PbHfV2O8 (P-3m1) by DFT (r2SCAN) → m_e* 1.70 m0
monoclinic K3AlSe3 (P21/c, monoclinic) by r²SCAN+rVV10 → m_e* 0.30 m0
triclinic Tl2HAsO4 (P1, triclinic) by DFT (r2SCAN) → m_e* 0.44 m0
orthorhombic WO(PO4) (Pna21, orthorhombic) by r²SCAN+U → m_e* 1.10 m0
triclinic PdCl5 (P-1, triclinic) by r²SCAN+rVV10 → m_e* 2.60 m0
triclinic NiGa(BO3)2 (P-1, triclinic) by r²SCAN+U → m_e* 2.20 m0
triclinic Mn3O4F2 (P1, triclinic) by r²SCAN+U → m_e* 2.50 m0
orthorhombic La3CuO6 (Cmc21, orthorhombic) by DFT (r2SCAN) → m_e* 11.00 m0
tetragonal RbCaIBr2 (P4mm, tetragonal) by r²SCAN+rVV10 → m_e* 0.39 m0
tetragonal vanadium tetrabromide (P-42m, tetragonal) by r²SCAN+U+rVV10 → m_e* 5.10 m0
monoclinic K2AmF7 (C2/c, monoclinic) by DFT (r2SCAN) → m_e* 40.00 m0
monoclinic C10H12N4O4 (P21, monoclinic) by r²SCAN+rVV10 → m_e* 10.00 m0